Calculations on an O atom (bonded to 2 Ga and 1 Zn; 2.20 Å from the defect) at interstitial H (charge -1; as a hydroxyl; nearest metals Ga at 2.4 Å, Zn at 2.7 Å, Ga at 2.7 Å, Ga at 3.0 Å and Zn at 3.1 Å) in amorphous Ga-Zn-O with Ga:Zn = 2:1 with HSE06 on r²SCAN geometries (remark: such values missed their lab check; a learned potential made the glass; metals trap two of the electrons) yield a ¹⁷O quadrupolar coupling constant C_Q of 5.23 MHz.